compound	symmetry	system	method	result
tetragonal BaSrHf2O6	No. 123	uniaxial [001] strain of -0.5%	SCAN	mean atomic volume 14.0 Å³ per atom
monoclinic ZrMoSe4	No. 10	-	rVV10	N(E) within ~0.2 eV of EF 0.613 states/eV per atom; spin polarisation of the electronic states near the Fermi level 0.77 %; maximum local spin moment 0.467 Bohr magnetons
BN	-	two-dimensional crystal, ε_biax = +1.5% in plane	PBEsol	strain-induced change in total energy 12.29 meV/atom; average in-plane stress (tensile positive) 5.055 N/m
HfWO4	Cmmm	-	PBE+U	N(E) within ~0.2 eV of EF 0.703 states/eV per atom